When NiTiF6 [R-3, no. 148] (for T = 600 K) is calculated with r2SCAN+U, the lattice thermal conductivity within one 100 nm grain (a) is 2.6 W/(m K), the lattice thermal conductivity within one 100 nm grain (b) is 2.6 W/(m K) and the lattice thermal conductivity within one 100 nm grain (c) is 3.5 W/(m K).
When Zn2In2S5 [R3m, no. 160] (for T = 300 K) is calculated with r2SCAN+rVV10, the lattice thermal conductivity within one 100 nm grain (a) is 3.0 W/(m K), the lattice thermal conductivity within one 100 nm grain (b) is 3.0 W/(m K) and the lattice thermal conductivity within one 100 nm grain (c) is 0.81 W/(m K).